First-principles data

r²SCAN run on orthorhombic Sc₂ZrRu₃Si₃ (space group Amm2) finished: formation energy from the elements = -1.0 eV/atom